Computed values

| Formula | Functional | Interface distance d_int [Å] |
|---|---|---|
| Cr(110) on Hf-ended SrHfO3(010) (orthorhombic perovskite structure) | r2SCAN+rVV10 | 1.62 |
| Ru(0001) on MgAl2O4(001) (spinel structure) | r2SCAN+rVV10 | 2.36 |
| Ir(001) on a Nb2C(01−11) substrate | r2SCAN+rVV10 | 2.04 |
| Cd(0001) on La2SiO5(−101) (X1 oxyorthosilicate structure) | r2SCAN+rVV10 | 2.51 |
| CuZn(110) on a Si2N2O(010) substrate | r2SCAN+rVV10 | 1.67 |
| Mo(110) on a corundum-type Al2O3(11−20) substrate | r2SCAN+rVV10 | 1.65 |
| Ni(001) on a polar orthorhombic hafnia-type HfO2(110) substrate | r2SCAN+rVV10 | 1.99 |
| W(110) on C(110) (diamond structure) | r2SCAN+rVV10 | 1.93 |